Within r²SCAN, Ni1 Ru6 Ta5 (space group Immm) is found to have an interband ε2 averaged over 800–2500 nm of 34. LaRhPdGa2 (space group P4/nmm) was studied in r²SCAN, where its average Bader volume of La equals 21.6 Å3, its average Bader volume of Rh equals 20.2 Å3, its average Bader volume of Pd equals 22.7 Å3 and its average Bader volume of Ga equals 15.6 Å3. Cl1 Gd1 H2 S2 (space group P21/m) was studied in r2SCAN+rVV10, where its dNN(H–S) equals 1.34 angstrom and its dNN(Gd–Cl) equals 2.87 angstrom. Al1 La1 Ni4 (space group Cmmm) was studied in r²SCAN, where its ε2^inter(0.5 eV) equals 100, its ε2^inter(0.75 eV) equals 59, its ε2^inter(1 eV) equals 48, its ε2^inter(1.25 eV) equals 38, its ε2^inter(1.5 eV) equals 29 and its ε2^inter(2 eV) equals 18.